Calculated properties

[PBEsol] rhombohedral Mo₄AlCrN₆ in #146 (remark: doubtful: the cell and its end members may not have kept one structure): energy of mixing from Mo2CrN3 and Mo2AlN3 in the R32 structure = -6.470 meV/atom